Q: What does r2SCAN give for an O atom (neighbours Zn at 1.91 Å (which has 4 O), Zn at 1.91 Å (4 O), In at 2.07 Å (6 O); H at 2.29 Å; 2.29 Å from the defect) at interstitial H (charge 0; as H on metal; nearest metals Zn at 1.8 Å, In at 2.0 Å, Zn at 2.8 Å, Zn at 2.9 Å and Zn at 3.0 Å) in amorphous indium-zinc oxide (1:5 In:Zn) (remark: a learned potential made the glass; the structure isn't a minimum in HSE06; this form is never the stable one in HSE06)?
A: The local s spin magnetization inside the PAW sphere is 0.005 electrons and the l = 1 projected spin population in the atom's PAW augmentation sphere is 0.117 electrons.

Q: What does r2SCAN give for an In atom (neighbours O at 2.08, 2.12, 2.23 and 2.41 Å; nearest metal Zn at 2.94 Å; 1.69 Å from the defect) with the most spin in its sphere at an O vacancy (charge +1; the missing O was bonded to 1 In and 3 Zn; nearest metals In at 1.7 Å, Zn at 2.2 Å, Zn at 2.4 Å, Zn at 2.9 Å and Zn at 3.3 Å) in amorphous In-Zn oxide (In:Zn = 1:1) (remark: a learned potential made the glass; it may ionize in a larger cell; this form is never the stable one in HSE06)?
A: The local s spin magnetization inside the PAW sphere is 0.114 electrons, the l = 1 projected spin population in the atom's PAW augmentation sphere is 0.072 electrons and the local d spin magnetization in the PAW sphere is 0.003 electrons.

Q: What does LAK on r²SCAN geometries give for an In atom (neighbours O at 2.10, 2.11, 2.15, 2.25, 2.29 and 2.63 Å; nearest metal Ga at 3.12 Å; 4.17 Å from the defect) at an O vacancy (charge +1; the missing O was bonded to 2 In and 1 Ga; nearest metals In at 1.7 Å, Ga at 1.8 Å, In at 2.5 Å, Ga at 2.9 Å and Zn at 3.0 Å) in In-Ga-Zn oxide (amorphous, 2:3:1 metal atomic ratio) (remark: a learned potential made the glass; this form is never the stable one in HSE06)?
A: The local s spin magnetization inside the PAW sphere is 0.003 electrons, the l = 1 projected spin population in the atom's PAW augmentation sphere is 0.003 electrons and the local d spin magnetization in the PAW sphere is 0.001 electrons.

Task: estimate the r2SCAN result for a Ga atom (neighbours O at 1.84, 1.86, 1.91 and 1.94 Å; nearest metal Ga at 2.81 Å; 4.01 Å from the defect) at an O vacancy holding two H (charge +1; as H2; the missing O was bonded to 1 Ga and 2 Zn; nearest metals Ga at 1.8 Å, Zn at 2.6 Å, Zn at 2.8 Å, In at 3.1 Å and Ga at 3.7 Å) in low-density amorphous structure of InGaZnO$_{4}$ at 4.75 grams per cubic centimetre (remark: a learned potential made the glass; the structure isn't a minimum in HSE06; this form is never the stable one in HSE06).
Answer: local s spin magnetization inside the PAW sphere 0.002 electrons, l = 1 projected spin population in the atom's PAW augmentation sphere -0.001 electrons and local d spin magnetization in the PAW sphere 0.002 electrons